Simulation summary

## tetragonal Hf2CrNi [P4/mmm, no. 123]
r2SCAN results
sizes of spin moments (with spin-orbit coupling, Hf): 0.19 μB
sizes of spin moments (with spin-orbit coupling, Cr): 2.04 μB
net spin moment (with spin-orbit coupling): 1.48 μB per formula unit

## orthorhombic Sr4CoFeO8 [Cmmm, no. 65]
r2SCAN+U results
Curie temperature: 40 K
mean field temperature: 739 K
Curie Weiss temperature: 648 K